formula; space group; theory; direction-averaged hole mass mh (harmonic mean) [m_e]
thallium magnesium bismuth iodide TlMgBiI6; P312, #149; TASK; 1.613
rubidium copper bismuth phosphide Rb5CuBiP; R3m, #160; DFT-r2SCAN; 1.262